| Compound | Case | Functional | Remark | Average Bader charge, before surface modification, on surface Zn atoms that receive 1 added Cl [e] | Q$_{Bader}$ (mean, after modification) of surface Zn bonded to 1 added Cl [e] | Mean interatomic distance, prior to modification, along the Zn–O back bonds that stay intact, for surface Zn binding 1 added Cl [Å] | Mean bond distance from surface Zn carrying 1 added Cl to its back-bonded O neighbours, intact bonds, after modification [Å] |
|---|---|---|---|---|---|---|---|
| a rearranged form of amorphous InGaZnO4 with OH, after adsorbing 5.2 HCl per nm² | 1.16 nm² cell | r2SCAN+rVV10 | a rebuilt layer, which a real surface needn't reach; one patch of a glass that a learned potential made | 1.34 | 1.32 | 1.968 | 1.998 |